DFT results

DFT (PBEsol) gives In$_2$SeBr$_6$ in I4/m (remark: doubtful) a hole conductivity effective mass (directional harmonic mean) of 0.927 m_e.
DFT (PBEsol) gives Al$_2$Ga$_2$SiO$_8$ in C2/m a hole conductivity effective mass (directional harmonic mean) of 3.329 m_e, a polycrystalline shear modulus in the Voigt-Reuss-Hill approximation of 99.74 GPa, an E$_{Hill}$ of 252.8 GPa, a highest zone-center phonon frequency of the computed cell of 861.2 cm^-1, an energy of mixing ΔE$_{mix}$ (reference states: Al$_4$SiO$_8$ and Ga$_4$SiO$_8$, both in space group C2/m) of -14.60 meV per atom and a Poisson's ratio (Voigt–Reuss–Hill average) of 0.267.
PBEsol+D3(BJ) gives Hg$_2$SiSe$_2$S$_2$ in P1 a hole conductivity effective mass (directional harmonic mean) of 0.875 m_e.
DFT (r2SCAN) predicts that AgCuF$_6$ in P312 (remark: doubtful) has a hole conductivity effective mass (directional harmonic mean) of 1.638 m_e.